Simulation summary

Calculations on CoCu2Al (space group R3m) with EAM (force field) yield a Hill-averaged shear modulus G$_H$ of 28.86 GPa, a Young's modulus (Voigt–Reuss–Hill average) of 78.01 GPa, an elastic stiffness coefficient c$_{11}$ of 135.9 GPa, an elastic stiffness coefficient c$_{12}$ of 65.34 GPa, an elastic stiffness coefficient c$_{13}$ of 54.04 GPa and an elastic stiffness coefficient c$_{33}$ of 171.4 GPa.
Calculations on Hg3 S1 Se1 Te2 Zn1 (space group Fmm2) with Stillinger-Weber (force field) yield a Hill-averaged shear modulus G$_H$ of 18.20 GPa, a Young's modulus (Voigt–Reuss–Hill average) of 49.03 GPa, a highest Γ-point phonon frequency of the simulation cell of 392.7 cm⁻¹, an excess enthalpy over a mechanical mixture of P-4m2 Zn$_4$SSeTe$_2$ and P-4m2 Hg$_4$SSeTe$_2$ of 4.474 meV per atom, a Hill-averaged Poisson ratio of 0.347 and a v$_L$ (polycrystal) of 3.213 km/s.
With PET-MAD-S 1.6 (machine-learned potential), we obtain for tetragonal Cd$_2$SeTe$_2$Zn (space group No. 119) a Hill-averaged shear modulus G$_H$ of 18.44 GPa, a Young's modulus (Voigt–Reuss–Hill average) of 48.49 GPa, an elastic stiffness coefficient c$_{11}$ of 71.53 GPa, an elastic stiffness coefficient c$_{12}$ of 21.88 GPa, an elastic stiffness coefficient c$_{13}$ of 36.42 GPa and an elastic stiffness coefficient c$_{33}$ of 60.86 GPa.
With r2SCAN, we obtain for tetragonal MgSc$_2$Se$_4$ (space group No. 111) a Hill-averaged shear modulus G$_H$ of 10.98 GPa, a Young's modulus (Voigt–Reuss–Hill average) of 29.30 GPa, an elastic stiffness coefficient c$_{11}$ of 38.60 GPa, an elastic stiffness coefficient c$_{12}$ of 26.60 GPa, an elastic stiffness coefficient c$_{13}$ of 24.61 GPa and an elastic stiffness coefficient c$_{33}$ of 36.34 GPa.
With PBEsol, we obtain for hexagonal Br$_6$CsFrMn$_2$ (space group No. 187) (remark: not the ground state) a Hill-averaged shear modulus G$_H$ of 6.61 GPa, a Young's modulus (Voigt–Reuss–Hill average) of 17.32 GPa, a highest Γ-point phonon frequency of the simulation cell of 222.1 cm⁻¹, a highest spin moment of any atom of 4.370 Bohr magnetons, a MAE per atom (> 0 for easy axis) of -0.025 meV per atom and a magneto-crystalline anisotropy energy (MAE) per volume (positive values favour an easy axis) of -0.127 MJ/m³.
With r2SCAN, we obtain for monoclinic Ba$_2$CaLi$_4$P$_4$Sr (space group No. 12) a Hill-averaged shear modulus G$_H$ of 33.84 GPa, a Young's modulus (Voigt–Reuss–Hill average) of 81.29 GPa, an excess enthalpy over a mechanical mixture of P-3m1 Li$_2$BaCaP$_2$ and P-3m1 Li$_2$BaSrP$_2$ of 7.880 meV per atom, a Hill-averaged Poisson ratio of 0.201, a v$_L$ (polycrystal) of 5.229 km/s and a shear sound speed (polycrystalline) of 3.198 km/s.
With PET-OMat-S (machine-learned potential), we obtain for monoclinic CuInMgTe$_3$ (space group No. 8) a Hill-averaged shear modulus G$_H$ of 15.77 GPa, a Young's modulus (Voigt–Reuss–Hill average) of 41.72 GPa, a Hill-averaged Poisson ratio of 0.323, a v$_L$ (polycrystal) of 3.463 km/s, a shear sound speed (polycrystalline) of 1.772 km/s and a Debye temperature derived from elastic moduli of 185.7 K.
Calculations on monoclinic Ba$_2$Ge$_2$SiSn (space group No. 7) with PET-OMat-S (machine-learned potential) yield a Hill-averaged shear modulus G$_H$ of 22.81 GPa, a Young's modulus (Voigt–Reuss–Hill average) of 57.24 GPa, a highest Γ-point phonon frequency of the simulation cell of 267.5 cm⁻¹, an excess enthalpy over a mechanical mixture of P2/c BaSiGe and P2/c BaSnGe of 8.984 meV per atom, a Hill-averaged Poisson ratio of 0.255 and a v$_L$ (polycrystal) of 3.644 km/s.
With r2SCAN, we obtain for Sr2AcYO4I2 (space group Amm2) a Hill-averaged shear modulus G$_H$ of 14.52 GPa, a Young's modulus (Voigt–Reuss–Hill average) of 38.71 GPa, a Hill-averaged Poisson ratio of 0.334, a v$_L$ (polycrystal) of 3.254 km/s, a shear sound speed (polycrystalline) of 1.626 km/s and a Debye temperature derived from elastic moduli of 187.1 K.
Calculations on TaIrGe (space group F-43m) with PET-MAD-S 1.6 (machine-learned potential) yield a Hill-averaged shear modulus G$_H$ of 78.87 GPa, a Young's modulus (Voigt–Reuss–Hill average) of 207.8 GPa, an elastic stiffness coefficient c$_{11}$ of 263.9 GPa, an elastic stiffness coefficient c$_{12}$ of 151.9 GPa, an elastic stiffness coefficient c$_{44}$ of 99.21 GPa and a Hill-averaged Poisson ratio of 0.317.
Calculations on Ti3Fe5RuSi3 (space group Imm2) with PBEsol yield a Hill-averaged shear modulus G$_H$ of 151.3 GPa, a Young's modulus (Voigt–Reuss–Hill average) of 378.2 GPa, a highest Γ-point phonon frequency of the simulation cell of 406.5 cm⁻¹, an excess enthalpy over a mechanical mixture of Fm-3m TiFe$_2$Si and Fm-3m TiRu$_2$Si of 20.58 meV per atom, a Hill-averaged Poisson ratio of 0.250 and a v$_L$ (polycrystal) of 7.874 km/s.
Calculations on Rh8In (space group I4/mmm) with PET-OMat-S (machine-learned potential) yield a Hill-averaged shear modulus G$_H$ of 99.19 GPa, a Young's modulus (Voigt–Reuss–Hill average) of 257.6 GPa, an elastic stiffness coefficient c$_{11}$ of 350.9 GPa, an elastic stiffness coefficient c$_{12}$ of 129.9 GPa, an elastic stiffness coefficient c$_{13}$ of 158.5 GPa and an elastic stiffness coefficient c$_{33}$ of 322.4 GPa.